{"formula": "Ru(0001), with a quarter layer of O in hcp hollows (2×2)", "case": "surface Ru atom (bonded to H, O and 9 Ru; 1.2 Å below the adsorbate-free surface's top heavy atom) beside reacted PhSH (split into C6H5S (on O and Ru) and H (on Ru)), coverage 0.99 per nm²", "xc": "r2SCAN+rVV10", "remark": "other products may be lower", "ruthenium–hydrogen bond length [Å]": 1.87, "ruthenium–oxygen bond length [Å]": 1.94, "minimum bond distance r_min(Ru–Ru) [Å]": 2.54, "length of the longest ruthenium–ruthenium bond [Å]": 2.88}